Simulation summary

We ran DFT-r2SCAN on Nb$_6$Rh$_5$Ir [Immm] and found that its colour CIELAB (L*) is 83, its colour CIELAB (a*) is -2, its colour CIELAB (b*) is 0.00 and its colour CIELAB (C*) is 2. When Mg$_2$Ir$_5$InB$_2$ [P4/mbm] is calculated with DFT-r2SCAN, the colour CIELAB (L*) is 74, the colour CIELAB (a*) is -2, the colour CIELAB (b*) is 1 and the colour CIELAB (C*) is 2.